DFT results

At the PBEsol (partly with r²SCAN force constants) + T-matrix and Boltzmann transport level, Pb at the Ga position in GaN (charge state -1, free-carrier scattering neglected, defect concentration 1 × 10²⁰ cm⁻³, directionally averaged) (remark: the same calculation in r2SCAN missed its lab check on dopants that give free carriers) shows a κL (300 K, defect mass perturbation only) of 101 W m-1 K-1.
At the PBEsol (partly with r²SCAN force constants) + T-matrix and Boltzmann transport level, a substitutional Ir dopant in Ge (neutral charge state with 1 unpaired electron) (remark: the same calculation in r2SCAN missed its lab check; leaves out scattering by the defect's spin or reorientation; from a small supercell, whose images affect the defect strongly; the host's gap nearly or wholly closes in this functional; sensitive to a small gap between the defect's levels) shows a κL at 300 K with 1 × 10¹⁷ defects/cm³ of 49.8 W m-1 K-1, a lattice thermal conductivity κL (300 K, 1e18 defects/cm³) of 48.7 W m-1 K-1, a lattice thermal conductivity at 300 K for a defect concentration of 1 × 10¹⁹ cm⁻³ of 42.2 W m-1 K-1, a lattice thermal conductivity (LTC) with 1 × 10^20 defects/cm^3 at T = 300 K of 25.8 W m-1 K-1 and a phonon thermal conductivity at 300 K and a defect density of 1 × 10²¹ cm⁻³ of 10.1 W m-1 K-1.
According to PBEsol (partly with r²SCAN force constants) + T-matrix and Boltzmann transport, Ta at the Al position in AlN (charge state +1, 1 unpaired electron, free-carrier scattering neglected, defect concentration 1×10²⁰ cm⁻³, directionally averaged) (remark: the same calculation in r2SCAN missed its lab check on dopants that give free carriers; the defect's scattering is probably a little low; leaves out scattering by the defect's spin or reorientation; from a small supercell, whose images affect the defect strongly; the force constants are rough; sensitive to a small gap between the defect's levels) has a LTC at 300 K with a 20 nm boundary MFP of 26.9 W m-1 K-1, a LTC at 300 K with a 100 nm boundary MFP of 51.7 W m-1 K-1 and a LTC at 300 K with a 1000 nm boundary MFP of 72.0 W m-1 K-1.
At the r²SCAN + T-matrix and Boltzmann transport level, Ce at the Ga position in beta-Ga2O3 (Ga_oct site, q = +1, 1×10²⁰ defects cm⁻³, without phonon-electron scattering, cell with b < c < a) (remark: this method missed its lab check on dopants that give free carriers; the defect's scattering is probably a little low) shows a lattice thermal conductivity along the a axis at 300 K of 10.1 W m-1 K-1, a κL along b at 300 K of 16.4 W m-1 K-1 and a phonon thermal conductivity normal to the (001) plane at 300 K of 12.7 W m-1 K-1.
At the PBEsol (partly with r²SCAN force constants) + T-matrix and Boltzmann transport level, Y at the Ga position in GaSb (charge state 0, off-center Y resembling a vacancy-interstitial pair, defect density 1e20 cm⁻³) (remark: the same calculation in r2SCAN missed its lab check; from a small supercell, whose images affect the defect strongly; the host's gap nearly or wholly closes in this functional) shows a κL (300 K, defect mass perturbation only) of 29.0 W m-1 K-1 and a lattice thermal conductivity at 300 K with defect scattering from force-constant changes only of 9.31 W m-1 K-1.
At the r²SCAN + T-matrix and Boltzmann transport level, Fe in an interstitial position in corundum (Al2O3) (spin-1/2 defect with q = +3, phonon-electron scattering omitted, mean over crystal directions) (remark: this method missed its lab check on dopants that give free carriers; the defect's scattering is probably a little low; leaves out scattering by the defect's spin or reorientation) shows a κL at 300 K with 1 × 10¹⁷ defects/cm³ of 39.5 W m-1 K-1, a lattice thermal conductivity κL (300 K, 1e18 defects/cm³) of 39.3 W m-1 K-1, a lattice thermal conductivity at 300 K for a defect concentration of 1 × 10¹⁹ cm⁻³ of 37.7 W m-1 K-1, a lattice thermal conductivity (LTC) with 1 × 10^20 defects/cm^3 at T = 300 K of 28.5 W m-1 K-1 and a phonon thermal conductivity at 300 K and a defect density of 1 × 10²¹ cm⁻³ of 14.0 W m-1 K-1.
At the PBEsol (partly with r²SCAN force constants) + T-matrix and Boltzmann transport level, W on Ge's site in zinc-blende GeSi (space group F-43m) (ordered model, charge -2, no free-carrier scattering, 1e20 defects/cm³) (remark: the same calculation in r2SCAN missed its lab check on dopants that give free carriers; from a small supercell, whose images affect the defect strongly; the real, disordered material conducts heat much less well) shows a LTC at 300 K with a 20 nm boundary MFP of 6.66 W m-1 K-1, a LTC at 300 K with a 100 nm boundary MFP of 12.7 W m-1 K-1 and a LTC at 300 K with a 1000 nm boundary MFP of 21.2 W m-1 K-1.
At the r²SCAN + T-matrix and Boltzmann transport level, Ir at the Si position in β-Si3N4 (space group P63/m) (q = +1, w/o free-carrier scattering, directional avg.) (remark: this method missed its lab check on dopants that give free carriers; the defect's scattering is probably a little low; rough, as it's largely extrapolated to long waves; this method makes the pure crystal's conductivity far too high) shows a phonon thermal conductivity at 300 K and a defect density of 1 × 10²¹ cm⁻³ of 14.9 W m-1 K-1.
According to HSE06 (partly with r²SCAN force constants) + T-matrix and Boltzmann transport, N in an interstitial position in bixbyite In2O3 (space group Ia-3) (q = +3, without phonon-carrier scattering) (remark: the same calculation in r2SCAN missed its lab check on dopants that give free carriers; the defect's scattering is probably a little low; rough, as it's largely extrapolated to long waves; rough, as an atom is too loosely held to be harmonic) has a phonon thermal conductivity at 300 K and a defect density of 1 × 10²¹ cm⁻³ of 4.96 W m-1 K-1.
At the HSE06 (partly with r²SCAN force constants) + T-matrix and Boltzmann transport level, Sb at the Zn position in ZnInGaO4 (space group R3m) (ordered cell, defect charge +2, 1 unpaired e⁻, free-carrier scattering omitted, isotropic average) (remark: the same calculation in r2SCAN missed its lab check on dopants that give free carriers; the defect's scattering is probably a little low; leaves out scattering by the defect's spin or reorientation; the real, disordered material conducts heat much less well) shows a κL at 300 K with 1 × 10¹⁷ defects/cm³ of 24.5 W m-1 K-1, a lattice thermal conductivity κL (300 K, 1e18 defects/cm³) of 23.8 W m-1 K-1, a lattice thermal conductivity at 300 K for a defect concentration of 1 × 10¹⁹ cm⁻³ of 20.3 W m-1 K-1, a lattice thermal conductivity (LTC) with 1 × 10^20 defects/cm^3 at T = 300 K of 12.6 W m-1 K-1 and a phonon thermal conductivity at 300 K and a defect density of 1 × 10²¹ cm⁻³ of 4.94 W m-1 K-1.
According to PBEsol (partly with r²SCAN force constants) + T-matrix and Boltzmann transport, Cd at the Si position in 4H-SiC (space group P63mc) (4H phase, h site of the Si sublattice, +1 charge state, spin moment 3 μB, excluding scattering by free carriers, isotropic average) (remark: the same calculation in r2SCAN missed its lab check on dopants that give free carriers; the defect's scattering is probably a little low; leaves out scattering by the defect's spin or reorientation; rough, as it's largely extrapolated to long waves; from a small supercell, whose images affect the defect strongly; sensitive to a small gap between the defect's levels) has a phonon thermal conductivity at 300 K and a defect density of 1 × 10²¹ cm⁻³ of 46.6 W m-1 K-1.
According to PBEsol (partly with r²SCAN force constants) + T-matrix and Boltzmann transport, Ti at the Mg position in MgO (q = +1, 1 unpaired spin, defect density 1e20 cm⁻³, without phonon-carrier scattering) (remark: the same calculation in r2SCAN missed its lab check on dopants that give free carriers; the defect's scattering is probably a little low; leaves out scattering by the defect's spin or reorientation; sensitive to a small gap between the defect's levels) has a lattice thermal conductivity at 300 K with defect scattering from force-constant changes only of 50.1 W m-1 K-1.